Simulation summary

crystal, case, theory, computed band gap [eV]
Zr3O, "(11-20) film, about 11 Å thick, with Sn for the outermost Zr", HISS, 0.00